According to r²SCAN, SnHgCu₂TeS₃ in No. 8 has a density of 5.95 g/cm³, an energy above competing phases of 70 meV/atom and a cohesive energy of 3.14 eV/atom. According to r2SCAN+rVV10, NiSb₇As₂₄Te₄₈ in No. 1 has a density of 5.94 g/cm³, an energy above competing phases of 35 meV/atom, a cohesive energy of 2.74 eV/atom and a states at Fermi level of 0.00 per eV per atom. According to r2SCAN+rVV10, layered RhLiO₂ has a density of 6.35 g/cm³, an energy above competing phases of -15 meV/atom and a cohesive energy of 4.74 eV/atom. At the r²SCAN level, Sr4Ca11VO16 in I4/mmm shows a density of 3.95 g/cm³, an energy above competing phases of 77 meV/atom and a cohesive energy of 5.54 eV/atom. At the r²SCAN level, BaTi(PO4)2 in C2/m shows a density of 3.74 g/cm³, an energy above competing phases of -33 meV/atom and a cohesive energy of 5.99 eV/atom. According to optB86b-vdW, SiSeS in P21/c has a density of 3.09 g/cm³ and an energy above competing phases of 7 meV/atom. As measured, SiSeS (phase not stated) has a density of 2.67 g/cm³ (orthorhombic, shock-synthesised, X-ray density). According to r²SCAN, CuSbTe in No. 62 has a density of 6.09 g/cm³, an energy above competing phases of -8 meV/atom, a cohesive energy of 2.98 eV/atom and a states at Fermi level of 0.03 per eV per atom. At the r2SCAN+rVV10 level, PdHf6Mo11O48 in Cm shows a density of 5.07 g/cm³, an energy above competing phases of 86 meV/atom and a cohesive energy of 6.14 eV/atom. According to r2SCAN+rVV10, CdCu₂GeTe₂S₂ in No. 5 has a density of 5.57 g/cm³, an energy above competing phases of 39 meV/atom and a cohesive energy of 3.43 eV/atom. At the r²SCAN level, InZnGeAs₃ in No. 8 shows a density of 5.39 g/cm³, an energy above competing phases of 26 meV/atom, a cohesive energy of 2.97 eV/atom and a states at Fermi level of 0.00 per eV per atom. At the r²SCAN level, Ni₂₁Hf₂B₆ in No. 225 shows a density of 9.58 g/cm³, an energy above competing phases of -13 meV/atom, a cohesive energy of 5.45 eV/atom and a states at Fermi level of 0.66 per eV per atom. According to r²SCAN, TmPr₁₅I₁₆O₈₀ in No. 5 has a density of 5.60 g/cm³ and an energy above competing phases of 57 meV/atom. At the r2SCANh level, Zn₅Ni₆Y₃ in No. 71 shows a density of 7.23 g/cm³ and an energy above competing phases of 39 meV/atom. At the r²SCAN level, MoMn₃Se₆ in No. 148 shows a density of 5.88 g/cm³, an energy above competing phases of 139 meV/atom, a cohesive energy of 3.71 eV/atom and a states at Fermi level of 0.47 per eV per atom. At the r²SCAN level, W54N in P4/mmm (no spin) shows a density of 19.04 g/cm³, a cohesive energy of 7.88 eV/atom and a states at Fermi level of 0.449 per eV per atom. According to revTPSS, GaPt₃Ca₃ in No. 63 has a density of 8.49 g/cm³ and a states at Fermi level of 0.40 per eV per atom.